Simulation summary

[B3LYP-D4/C-PCM] transition state of the first step in aqueous-phase Ti-O cleavage of the TiO₂ model compound Ti(OH)₃-OTi(OH)₃ by F⁻, 3 further explicit waters, etchant at 1 mol/L, a path on which the metal first binds the new group; at this point: Ti-F forms: Ti-O distance (bond to the leaving group) = 1.834 Å, magnitude of the imaginary frequency = 125 cm-1, Ti-F distance (forming bond) = 2.719 Å, angle between the forming bond and the bond to the leaving group = 82 degrees
[B3LYP-D4/C-PCM] first transition state in the aqueous cleavage of the Ti-O bond of Ti(OH)3-OTi(OH)3 (a cluster model of TiO2) by two HF, 3 further explicit waters, etchant at 1 mol/L, its parts already together, a path on which the metal first binds the new group; at this point: Ti-F forms: Ti-O distance (bond to the leaving group) = 1.818 Å, magnitude of the imaginary frequency = 38 cm-1, Ti-F distance (forming bond) = 2.833 Å, angle between the forming bond and the bond to the leaving group = 74 degrees
[ωB97X-D3(BJ)] gaseous TiOBr2⁺, doublet, cation of: dibromooxotitanium: Ti-O distance = 1.548 Å, Ti-Br distance (center to ligand) = 2.409 Å, Br-Ti-Br angle = 74 degrees, Br-Ti-O angle = 112 degrees
[B3LYP-D4/C-PCM] third transition state in the aqueous cleavage of the Ti-O bond of Ti(OH)3-OSi(OH)3 (a cluster model of a silicate of Ti) by H3PO4, 3 further explicit waters, etchant at 1 mol/L, a path on which the metal first binds the new group; at this point: Ti-O breaks: Ti-O distance (bond to the leaving group) = 2.926 Å, magnitude of the imaginary frequency = 54 cm-1
[ωB97X-D3(BJ)] gaseous Ti(OH)⁺, triplet, cation of: hydroxotitanium: Ti-O distance = 1.761 Å
[B3LYP-D4/C-PCM] TS1 for Ti-O cleavage of Ti(OH)₃-OTi(OH)₃ (TiO₂ cluster model) by HF + H₃O⁺ in aqueous solution, 3 further explicit waters, etchant at 1 mol/L, its parts already together, a path on which the metal first binds the new group; at this point: Ti-F forms and H transfer: Ti-O distance (bond to the leaving group) = 1.838 Å, magnitude of the imaginary frequency = 85 cm-1, Ti-F distance (forming bond) = 2.733 Å, angle between the forming bond and the bond to the leaving group = 76 degrees
[B3LYP-D4/C-PCM] TS2 (Ti(OH)₃-OTi(OH)₃ + NH₃, Ti–O cleavage, TiO₂ cluster model, aq.), 3 further explicit waters, etchant at 1 mol/L, a path on which the metal first binds the new group; at this point: H transfer: Ti-O distance (bond to the leaving group) = 1.919 Å, magnitude of the imaginary frequency = 722 cm-1
[B3LYP-D4/C-PCM] TS2 of the aqueous Ti(OH)₃-OTi(OH)₃ + HF + H₃O⁺ reaction (Ti–O cleavage, cluster model of TiO₂), 3 further explicit waters, etchant at 1 mol/L, its parts already together, a path on which the metal first binds the new group; at this point: H transfer: Ti-O distance (bond to the leaving group) = 1.997 Å, magnitude of the imaginary frequency = 732 cm-1
[B3LYP-D4/C-PCM] third transition state in the aqueous cleavage of the Ti-O bond of Ti(OH)3-OSi(OH)3 (a cluster model of a silicate of Ti) by HF with H3O⁺, 3 further explicit waters, etchant at 1 mol/L, its parts already together, a path on which the metal first binds the new group; at this point: Ti-O breaks: Ti-O distance (bond to the leaving group) = 3.036 Å, magnitude of the imaginary frequency = 73 cm-1
[r2SCAN meta-GGA] Ir (Fm3̄m, no. 225), defect pair of titanium and off-center oxygen, each replacing one iridium atom,, 108-site supercell: Ti-O distance (in the most stable configuration found) = 1.87 Å
[B3LYP-D4/C-PCM] first transition state in the aqueous cleavage of the Ti-O bond of Ti(OH)3-OSi(OH)3 (a cluster model of a silicate of Ti) by H2O2 (keeping its O-O bond), 3 further explicit waters, etchant at 1 mol/L, a path on which the metal first binds the new group; at this point: Ti-O forms: Ti-O distance (bond to the leaving group) = 2.320 Å, magnitude of the imaginary frequency = 94 cm-1, Ti-O distance (forming bond) = 3.105 Å, angle between the forming bond and the bond to the leaving group = 82 degrees
[B3LYP-D4/C-PCM] the second intermediate in the aqueous cleavage of the Ti-O bond of Ti(OH)3-OSi(OH)3 (a cluster model of a silicate of Ti) by F⁻, 3 further explicit waters, etchant at 1 mol/L, a path on which the metal first binds the new group; at this point: with the bond whole and a new group other than water on the metal: Ti-O distance (bond to the leaving group) = 2.263 Å, Ti-F distance (new bond) = 1.863 Å, angle between the new bond and the bond to the leaving group = 165 degrees
[ωB97X-D3(BJ)] gaseous TiOI2, name: diiodooxotitanium: Ti-O distance = 1.572 Å, Ti-I distance (center to ligand) = 2.554 Å, I-Ti-I angle = 129 degrees, I-Ti-O angle = 116 degrees
[B3LYP-D4/C-PCM] the first transition state in the aqueous cleavage of the Ti-O bond of Ti(OH)2F-OTi(OH)3 (a cluster model of TiO2) by HF with H3O⁺, 3 further explicit waters, etchant at 1 mol/L, its parts already together, a path on which the metal first binds the new group; at this point: Ti-F forms and 2 H transfers (remark: the vibrations don't confirm a saddle): Ti-O distance (bond to the leaving group) = 1.812 Å, magnitude of the imaginary frequency = 20 cm-1, Ti-F distance (forming bond) = 3.384 Å, angle between the forming bond and the bond to the leaving group = 70 degrees